Computed values

TaSn2S4Se2 in C2/m, neutral Ta-on-Sn antisite, 27-atom cell by r2SCAN+D3(BJ) -> average DOS within approximately ±0.4 eV of the Fermi level 0.299 states/eV per atom
Pt5SSe4Te5 in P3m1, #156, substitutional bromine on the selenium site (site 4 of 4), 1 out of 12 by r2SCAN+D3(BJ) -> ΔE_sub 0.2 eV